Simulation summary

* amorphous SiO2 with 4.1 OH/nm², tetrakis(dimethylamido)titanium adsorbed on a full inhibitor layer of bis(dimethylamino)dimethylsilane (bound by SiMe2(NMe2)2 + H* → SiC4H12N* + C2H7N; 2.1 per nm²), in-plane cell area 1.45 nm²: transition-state theory on HSE06-D3(BJ)//r2SCAN+rVV10 (remark: not checked against measurements; one patch of a glass that a learned potential made; the slab has a lower form; with estimated vibrations) log10 of the rate constant for non-dissociative desorption in s⁻¹ at 150 °C 11.0, log10 of the rate constant for non-dissociative desorption in s⁻¹ at 250 °C 12.5
* layer of adsorbed OH on N-terminated ε-TaN(10-11), slab cell with a surface area of 1.12 nm²: r2SCAN+rVV10//rev-vdW-DF2 (remark: not checked against measurements) ΔEf per adsorbate at 0.9 nm^-2 vs. H2O(g) and H2(g), mean -2.33 eV, ΔEf per adsorbate at 3.6 nm^-2 vs. H2O(g) and H2(g), mean -2.33 eV, ΔEf per adsorbate at 5.4 nm^-2 vs. H2O(g) and H2(g), mean -2.11 eV, ΔEf per adsorbate at 7.1 nm^-2 vs. H2O(g) and H2(g), mean -2.01 eV, ΔEf per adsorbate at 8.9 nm^-2 vs. H2O(g) and H2(g), mean -1.92 eV, ΔEf per adsorbate at 10.7 nm^-2 vs. H2O(g) and H2(g), mean -1.75 eV
* AlF2(NH2) → AlF2 + NH2 (gas phase): B2GP-PLYP-D3(BJ)//ωB97X-D3(BJ) (remark: not checked against measurements) bond dissociation energy D_0 4.56 eV
* HfO2, O recoil, monoclinic baddeleyite structure, axes a < b < c, β = 99°, bonded to 4 Hf, 192-atom cell at 0 K, kicked along [1 0.07 0.37], 61° from pointing at a bonded neighbour, on a line that passes 0.9 Å from the O atom 2.8 Å ahead, one trajectory after a recoil of 27.1 eV: r2SCAN molecular dynamics kinetic energy of the primary knock-on atom at 2.49 fs 26.09 eV, kinetic energy of the primary knock-on atom at 3.74 fs 24.98 eV, kinetic energy of the primary knock-on atom at 5.64 fs 22.69 eV, kinetic energy of the primary knock-on atom at 8.29 fs 18.43 eV, kinetic energy of the primary knock-on atom at 12.77 fs 13.09 eV, kinetic energy of the primary knock-on atom at 19.17 fs 2.43 eV
* the gas-phase dissociation Mo(PF3)2⁺ → Mo(PF3) + PF3⁺: ωB97M-V//ωB97X-D3(BJ) (remark: not checked against measurements; a ground state's spin is unsure) energy of dissociation at 0 K 6.22 eV
* dissociation of adsorbed Ru(CH3)Cl(CO)3 into adsorbed RuCl(CO)3 and CH3 on the Al-terminated RuAl(100) surface: rev-vdW-DF2 (remark: this method missed its lab check; no saddle, as the path falls straight to the products) activation energy along the proposed path, from the adsorbed reactant 0.28 eV
* GaN, V_Ga, total magnetic moment 3 μB for q = 0 and 2 μB for q = -1: r2SCAN (remark: the spin is unsure; such values missed their lab check) emission bandwidth at 0 K for hole capture by a center of charge -1 0.33 eV
* w-AlN:B with B at 2.08% of cation sites, fully relaxed Al47BN48 supercell, one special quasi-random structure: r2SCAN+rVV10 clamped static relative permittivity perpendicular to the c axis 7.87, ε33^S (static) 9.23
* EtOH adsorbed on a free monolayer of WSe2, molecular adsorbate, areal density 0.66 nm⁻²: ωB97M-V//r2SCAN+rVV10 (remark: not checked against measurements) adsorbate binding energy Eb (more negative = stronger binding) -0.33 eV
* bond scission of adsorbed CCHCHCHC that gives CCHCHCC* and H* on rhodium (211): optB88-vdW//rev-vdW-DF2 (remark: not checked against measurements) reaction energy at infinite separation of the adsorbed species 0.52 eV
* clean Si(001)-(2×1), reaction Si2H6(g) → SiH3* + SiH3* (dissociative adsorption; the two halves go to the two atoms of one dimer) at whichever two nearby dimer atoms give the lowest path (bare Si and bare Si), in-plane supercell area 2.36 nm²: r2SCAN+rVV10 zero-point vibrational contribution to the activation energy out of the adsorbed precursor state -0.05 eV, zero-point energy correction to the transition-state energy relative to the separated reactants -0.03 eV, zero-point vibrational energy (ZPVE) correction to the adsorption energy of the reactant before it reacts 0.02 eV, ZPE(product) − ZPE(separated reactants) 0.04 eV
* otherwise H-covered Si(110), reaction SiH2Cl2(g) → SiHCl2* + H* (dissociative adsorption; SiHCl2 goes to the Ge atom and H to the Si atom) at two bonded surface atoms (bare Si and bare Ge), 1.25 nm² cell: HSE06-D3(BJ)//r2SCAN+rVV10 with a CCSD(T) cluster correction (remark: r2SCAN+rVV10 missed its lab check on barriers) energy barrier measured from the adsorbed state 0.53 eV, apparent activation energy (TS relative to the separated reactants) 0.10 eV, energy barrier of the reverse step 2.36 eV, max(Ej − Ei) over all states i and later states j of the reaction path 0.53 eV